Calculated properties

crystal  space group  method  average DOS within approximately ±0.2 eV of the Fermi level [states/eV per atom]
barium nickel zinc arsenide BaNiZnAs₂  I-4m2, No. 119  HSE06  0.452